When Zn2GeSiAs4 in I-4 is calculated with r²SCAN+rVV10, the net spin moment is 0.0 Bohr magnetons per atom.
When Cu11MnSiO4(PO4)3 in Pm is calculated with r²SCAN, the volume per atom is 12 Å³ per atom.
When Ta36InSi17C18 in Cm is calculated with r²SCAN, the volume per atom is 14 Å³ per atom.
When La4Zn2TaVO12 in P-1 is calculated with r²SCAN+U, the ρ is 7.25 g/cc and the E_compound − E_competing phases is 23 meV/atom.
We ran RPBE on a (0001) slab of VAl12 in P63/m and found that its DFT-RPBE adsorption energy E_ads of N is -1.06 eV.
We ran r²SCAN+rVV10 on GdCuMg2(BF4)8 in P-1 and found that its volume per atom is 11 Å³ per atom.
We ran r²SCAN+rVV10 on RhTeBr in Pmmn and found that its ρ is 6.82 g/cc, its E_compound − E_competing phases is 41 meV/atom, its cohesion energy is 3.77 eV per atom and its N(EF) is 0.20 per eV per atom.
We ran r²SCAN on KRh3O6 in P-6m2 and found that its ρ is 4.79 g/cc, its E_compound − E_competing phases is 75 meV/atom, its cohesion energy is 4.49 eV per atom and its N(EF) is 0.58 per eV per atom.